Crystal & Case & Method & Remark & Result \\
\hline
low-density amorphous structure of InGaZnO$_4$ at 4.75 grams per cubic centimetre & O atom (bonded to 1 In, 1 Ga and 1 Zn; 3.52 Å from the defect) at an O vacancy holding two H (charge 0; as two H on metals; the missing O was bonded to 2 In, 1 Ga and 1 Zn; nearest metals Zn at 2.0 Å, Ga at 2.4 Å, In at 2.5 Å, In at 2.5 Å and Ga at 3.3 Å) & r2SCAN & such values missed their lab check; a learned potential made the glass & quadrupole coupling C_Q of ¹⁷O 4.51 MHz; field-gradient asymmetry η 0.58 \\
amorphous In-Ga-Zn-O (In:Ga:Zn = 10:1:1) & O atom (bonded to 3 In and 1 Zn at 2.09 to 2.21 Å), sample 1, generated by quenching, no defect introduced & r2SCAN & such values missed their lab check; a learned potential made the glass & quadrupole coupling C_Q of ¹⁷O 2.15 MHz; field-gradient asymmetry η 0.45 \\
amorphous In-Ga-Zn oxide (In:Ga:Zn = 2:1:2) & O atom (bonded to 1 In, 1 Ga and 1 Zn; 2.82 Å from the defect) at an O vacancy holding one H (charge -1; as H on metal; the missing O was bonded to 3 In; nearest metals In at 2.1 Å, In at 2.1 Å, In at 2.2 Å, Ga at 3.3 Å and In at 3.3 Å) & r2SCAN & such values missed their lab check; a learned potential made the glass; metals trap two of the electrons, and in HSE06 such forms are almost never as stable as charge +1 & quadrupole coupling C_Q of ¹⁷O 2.91 MHz; field-gradient asymmetry η 0.10 \\
amorphous In-Ga-Zn-O (In:Ga:Zn = 3:1:2) & O atom (bonded to 3 In, 1 Ga and 1 Zn; to 2 In, 1 Ga and 1 Zn without the defect; 2.77 Å from the defect) at an O vacancy holding one H (charge -1; as H on metal; the missing O was bonded to 3 In; nearest metals In at 1.5 Å, In at 2.2 Å, Ga at 2.5 Å, In at 2.7 Å and In at 3.5 Å) & LAK on r2SCAN geometries & such values missed their lab check; a learned potential made the glass; it may ionize in a larger cell; metals trap two of the electrons, and in HSE06 such forms are almost never as stable as charge +1; includes a lasting rearrangement of the glass & quadrupole coupling C_Q of ¹⁷O -3.07 MHz \\